[DFT-HSE06] rhombohedral LiSr3TaO6 (R-3c), neutral strontium vacancy (V_Sr), 44-atom cell: calculated largest eigenvalue gap in the neighborhood of the Fermi level = 4.750 eV, calculated energy gap between occupied and unoccupied states = 0.413 eV, total magnetization of the cell = 2 μB, highest spin moment of any atom = 0.444 μB
[DFT-HSE06] orthorhombic ZrTaN3 (Pnma), (001) face, 12.0 Å film: average nearest-neighbor distance = 2.062 angstrom, slab thickness between the outermost nuclei = 11.72 angstrom, min. internuclear distance = 1.966 angstrom
[DFT-r2SCAN] tetragonal Ru2NiAl3 (P4/mmm), (110) face, 4.2 Å film: average nearest-neighbor distance = 2.479 angstrom, slab thickness between the outermost nuclei = 2.126 angstrom, min. internuclear distance = 2.430 angstrom
[GAM] triclinic La6SiGe2Se3 (P-1), substitutional tin impurity at the germanium site (Sn_Ge), 1 in 6 (remark: doubtful: it includes the strain energy of another functional's geometry): substitution energy E_sub = 0.48 eV
[MACE-MPA-0 (machine-learned potential)] tetragonal Y3RuNi2 (P4/mmm), (110) face, 9.4 Å film: surface energy σ = 1.07 J m⁻²
[DFT-r2SCAN] hexagonal SrAg4Zn (P-6m2): mean density of states in a window of roughly ±0.4 eV centred on EF = 0.382 states/eV per atom
[DFT (LDA)] CdZnSSe (Pmn21), As substituting for Se, 1 in 8 (remark: doubtful: it includes the strain energy of another functional's geometry): substitution energy E_sub = 2.13 eV
[DFT-HSE06] IrRhNi2 (I-4m2), Pd substituting for Rh, 1 in 9 (remark: doubtful: it includes the strain energy of another functional's geometry): substitution energy E_sub = 0.55 eV
[r2SCAN+rVV10] tetragonal FeMoO4Cl (P4/nmm), nanosheet, 1 layer (remark: not the ground state): magnetic moment per atom = 0.71 μB per atom
[DFT-PBEsol] tetragonal TiNb2Ge2 (P4/mbm), (100) face, 10.1 Å film: calculated bandgap = 0.00 eV
[DFT-PBEsol] cubic Cs2ThBr6 (Fm-3m) (remark: doubtful): electron band mass = 8.46 m_0
[DFT-r2SCAN] InAl5As6 (P1), neutral Al-on-As antisite (site 3 of 3), 36-atom cell: mean outward relaxation of the nearest neighbours around the defect = 0.085 angstrom, largest displacement of a host atom = 0.174 angstrom
[DFT-r2SCAN] orthorhombic Cu2SiSeTe2 (Cmc21), (010) face, 10.5 Å film: E_vac − E_CBM = 4.72 eV
[DFT (LDA)] Ca2CoMoO6 (I4/m): mean density of states in a window of roughly ±0.4 eV centred on EF = 0.358 states/eV per atom, DOS spin polarization near EF = -74.32 %, highest spin moment of any atom = 2.485 μB
[DFT-PBEsol] Zr4GaSi, thin (101)-oriented layer, about 8 Å thick (on the ordered crystal's own axes): mean density of states in a window of roughly ±0.2 eV centred on EF = 0.944 states/eV per atom
[SevenNet-l3i5+D3(BJ) (machine-learned potential)] Cd2Hg2ZnS5 (I-4m2): Hill shear modulus = 14.00 GPa, isotropic Young's modulus in the Voigt–Reuss–Hill (VRH) scheme = 38.97 GPa, C11 = 83.41 GPa, C12 = 40.23 GPa, C13 = 55.02 GPa, C33 = 73.07 GPa
[MACE-MPA-0 (machine-learned potential)] Pt3Ni4 (Immm): ΔEf = -0.08 eV per atom
[DFT-r2SCAN] tetragonal Fe3Al5 (P4/mmm), (110) face, 4.1 Å film: magnetic moment per atom = 0.77 μB per atom
[MACE-MPA-0 (machine-learned potential)] Pb2CdSnSe4 (P2/m), Cu substituting for Cd, 1 in 4: substitution energy E_sub = 0.96 eV
[DD-RSH-CAM] BaNiSe2O8 (R-3), Br substituting for O (3-fold site), 1 in 32: calculated energy gap between occupied and unoccupied states = 3.234 eV, total magnetization of the cell = 9 μB, highest spin moment of any atom = 1.869 μB
[DFT-r2SCAN] orthorhombic SrCaSe2S2 (Pnc2): calculated density = 3.974 g/cm3, average nearest-neighbor distance = 2.516 angstrom, a-axis length = 7.624 angstrom, lattice parameter b = 6.218 angstrom, c-axis lattice parameter = 6.165 angstrom, average nearest-neighbor distance for selenium atoms = 2.257 angstrom
[DFT-HSE06] monoclinic NaAsS2 (Cc), substitutional chlorine impurity at the sulfur site (Cl_S) (4-fold site), 1 in 16 (remark: doubtful: it includes the strain energy of another functional's geometry): substitution energy E_sub = 0.07 eV
[DFT-PBEsol] tetragonal EuFCl (P4/nmm), (100) face, 10.1 Å film: average nearest-neighbor distance = 2.578 angstrom, slab thickness between the outermost nuclei = 8.329 angstrom, min. internuclear distance = 2.342 angstrom
[MACE-MPA-0 (machine-learned potential)] Hf2Fe2Ir4CoNi3Ga4 (Fmm2): volume = 14.1 Å3/atom